First-principles data

## hydroxylated hexagonal La2O3(0001), with 10.0 OH per nm², C atom (in C7H11NZr; bonded to 3 H and N; one of 2 alike) of the adsorbed product of the step O-H* + O-Zr(C5H5)(NMe2)2* → (O)2Zr(C5H5)(NMe2)* + HNMe2 (earlier: ZrCp(NMe2)3 binds at O-H and loses NMe2 as HNMe2), coverage 0.83 per nm²
r2SCAN+rVV10 results
remark: one of several forms of this termination; the surface is metastable, as it has a lower form; the product may have lower forms
shortest bond length C-H: 1.09 Å
longest bond length C-H: 1.11 Å
bond length C-N: 1.45 Å
height above the adsorbate-free surface's top heavy atom: 2.1 Å

## bare (110) face of InP, C atom (in C2H6Al; bonded to 3 H and Al; C-Al 1.98 Å) of the adsorbed product of the step AlMe3 → AlMe2* + Me*, θ = 0.68 nm⁻²
r2SCAN+rVV10 results
remark: the product may have lower forms
shortest bond length C-H: 1.09 Å
longest bond length C-H: 1.10 Å
height above the adsorbate-free surface's top heavy atom: 1.5 Å

## bare TiO2 anatase (101) surface, C atom (bonded to 3 H and Ga; one of 3 alike) of intact adsorbed GaMe3, θ = 0.86 nm⁻²
r2SCAN+rVV10 results
shortest bond length C-H: 1.09 Å
longest bond length C-H: 1.10 Å
bond length C-Ga: 1.99 Å
height above the adsorbate-free surface's top heavy atom: 1.8 Å

## pristine tungsten (110) substrate, C atom (bonded to 2 H and C, and to 3 W of the surface; one of 2 alike) of intact adsorbed (2,4-dimethylpentadienyl)(ethylcyclopentadienyl)ruthenium, θ = 0.88 nm⁻²
r2SCAN+rVV10 results
remark: partly dissociated, with a bond stretched by over 18%
shortest bond length C-H: 1.11 Å
longest bond length C-H: 1.12 Å
bond length C-C: 1.52 Å
shortest bond length C-W (to the surface): 2.25 Å
longest bond length C-W (to the surface): 2.54 Å
height above the adsorbate-free surface's top heavy atom: 1.8 Å

## clean wurtzite ZnO(10-10), C atom (in C5H7O2; bonded to 3 H and C; one of 2 alike) of reacted acetylacetone (enol) (split into C5H7O2 (on Zn) and H (on O)), θ = 0.75 nm⁻²
r2SCAN+rVV10 results
remark: other products may be lower
shortest bond length C-H: 1.09 Å
longest bond length C-H: 1.10 Å
bond length C-C: 1.49 Å
height above the adsorbate-free surface's top heavy atom: 3.0 Å

## low-cristobalite SiO2 (101) facet terminated by single silanols at 4.9/nm², C atom (in C10H28GeO2SbSi2; bonded to 3 H and Si; one of 6 alike) of the adsorbed product of the step O-Ge(OEt)3* + Sb(SiMe3)3 → O-Ge(OEt)2(Sb(SiMe3)2)* + SiMe3(OEt) (earlier: Ge(OEt)4 binds at O-H and loses OEt as EtOH), θ = 0.61 nm⁻²
r2SCAN+rVV10 results
remark: the product may have lower forms
shortest bond length C-H: 1.09 Å
longest bond length C-H: 1.10 Å
bond length C-Si: 1.86 Å
height above the adsorbate-free surface's top heavy atom: 2.4 Å

## pristine molybdenum (110) substrate, C atom (in C2H6NSi; bonded to 3 H and N; one of 2 alike) of reacted SiH3(NMe2) (split into C2H6NSi (on Mo) and 3 × H (on Mo)), θ = 0.89 nm⁻²
r2SCAN+rVV10 results
remark: other products may be lower
shortest bond length C-H: 1.09 Å
longest bond length C-H: 1.10 Å
bond length C-N: 1.45 Å
height above the adsorbate-free surface's top heavy atom: 4.3 Å

## bare (10-10) face of AlN, C atom (in C3H8N; bonded to 3 H and N) of reacted Hf(NEtMe)4 (split into C9H24HfN3 (on Al and N) and C3H8N (on Al)), θ = 0.59 nm⁻²
r2SCAN+rVV10 results
remark: other products may be lower
shortest bond length C-H: 1.09 Å
longest bond length C-H: 1.12 Å
bond length C-N: 1.45 Å
height above the adsorbate-free surface's top heavy atom: 2.4 Å

## hydroxyl-covered monoclinic HfO2(-111) with OH densities of 2.3 nm⁻² (terminal) and 2.3 nm⁻² (bridging), C atom (in C16H41HfN4; bonded to 3 H and C; one of 8 alike) of reacted Hf(NEt2)4 (turned into C16H41HfN4 (with H from the slab, on O)), θ = 0.57 nm⁻²
r2SCAN+rVV10 results
remark: other products may be lower
shortest bond length C-H: 1.09 Å
longest bond length C-H: 1.10 Å
bond length C-C: 1.53 Å
height above the adsorbate-free surface's top heavy atom: 1.6 Å

## bare NiSi(010), in the setting Pnma, whose b is the shortest axis, C atom (bonded to 3 H and Al; one of 2 alike) of intact adsorbed AlHMe2, coverage 0.89 per nm²
r2SCAN+rVV10 results
remark: the thin slab distorts; the surface is metastable, as it has a lower form; partly dissociated, with a bond stretched by over 18%; at best metastable, as a reacted form is lower
shortest bond length C-H: 1.09 Å
longest bond length C-H: 1.10 Å
bond length C-Al: 1.96 Å
height above the adsorbate-free surface's top heavy atom: 3.3 Å

## bare (100)-oriented germanium surface with asymmetric dimers in a primitive (2×2) pattern, C atom (in C4H10AlO; bonded to 3 H and Al) of the adsorbed product of the step AlMe2(OiPr) → AlMe(OiPr)* + Me*, θ = 0.78 nm⁻²
r2SCAN+rVV10 results
remark: the product may have lower forms
shortest bond length C-H: 1.09 Å
longest bond length C-H: 1.10 Å
bond length C-Al: 1.94 Å
height above the adsorbate-free surface's top heavy atom: 1.6 Å

## (0001) face of beta-Si3N4 bearing 6.0 NH2 and 6.0 NH species per square nanometre, C atom (in a molecule with no bond to the surface; bonded to 2 H, N and C; C-N 1.46 Å, C-C 1.52 Å) of intact adsorbed Ta(NtBu)(NEt2)3, θ = 0.67 nm⁻²
r2SCAN+rVV10 results
shortest bond length C-H: 1.09 Å
longest bond length C-H: 1.10 Å
height above the adsorbate-free surface's top heavy atom: 2.3 Å

## distorted, bare (100) slab of cubic TaN, C atom (bonded to 3 H and Si; one of 3 alike) of intact adsorbed SiHMe3, θ = 0.65 nm⁻²
r2SCAN+rVV10 results
remark: the thin slab distorts; the surface is metastable, as it has a lower form; at best metastable, as a reacted form is lower
shortest bond length C-H: 1.09 Å
longest bond length C-H: 1.10 Å
bond length C-Si: 1.86 Å
height above the adsorbate-free surface's top heavy atom: 2.6 Å

## pristine copper (111) substrate, C atom (in C8H24N4Ta; bonded to 3 H and N; one of 8 alike) of the adsorbed product of the step Ta(NMe2)5 → Ta(NMe2)4* + NMe2*, θ = 1.14 nm⁻²
r2SCAN+rVV10 results
remark: the product may have lower forms
shortest bond length C-H: 1.09 Å
longest bond length C-H: 1.10 Å
bond length C-N: 1.45 Å
height above the adsorbate-free surface's top heavy atom: 3.4 Å

## bare β-Ga2O3(010), C atom (in C2H5; bonded to 3 H and C) of reacted GaEt3 (split into C4H10Ga (on O) and C2H5 (on Ga)), coverage 0.73 per nm²
r2SCAN+rVV10 results
remark: the surface is metastable, as it has a lower form; other products may be lower
shortest bond length C-H: 1.09 Å
longest bond length C-H: 1.11 Å
bond length C-C: 1.53 Å
height above the adsorbate-free surface's top heavy atom: 2.0 Å

## pristine palladium (111) substrate, C atom (in C2H5Zn; bonded to 3 H and C) of the adsorbed product of the step ZnEt2 → ZnEt* + Et*, θ = 0.95 nm⁻²
r2SCAN+rVV10 results
remark: the product may have lower forms
shortest bond length C-H: 1.09 Å
longest bond length C-H: 1.10 Å
bond length C-C: 1.53 Å
height above the adsorbate-free surface's top heavy atom: 3.7 Å

## am-Ta2O5 with a surface OH concentration of 4.7 per nm², C atom (in C4H10Al; bonded to 3 H and C; C-C 1.54 Å) of the adsorbed product of the step O-H* + AlEt3 → O-AlEt2* + C2H6, θ = 0.79 nm⁻²
r2SCAN+rVV10 results
remark: one small patch, and a learned potential made the glass; the surface is metastable, as it has a lower form; the product may have lower forms
shortest bond length C-H: 1.09 Å
longest bond length C-H: 1.10 Å
height above the adsorbate-free surface's top heavy atom: -0.1 Å